Formula	Space group	Case	lab value	Theory	Remark	Result
nitratine (sodium nitrate)	R3̄c	at 7.5 GPa	-	r2SCAN	doubtful	hole effective mass m_h* harmonically averaged over directions 6.271 m0
niobium zirconium nitride NbZrN₂	P6̄m2	-	-	PBEsol	doubtful	⟨v_F⟩ 4.322 10⁵ m/s
GeO2	Cc	-	GeO2 (rutile, P42/mnm): band gap = 4.68 eV	PBEsol	-	computed min. direct gap 3.509 eV
beryllium mercury sulfide BeHgS₂	R3m	+3.6% uniaxial strain along [0001], other dimensions held	-	PBE	-	electron effective mass m* 0.13 m0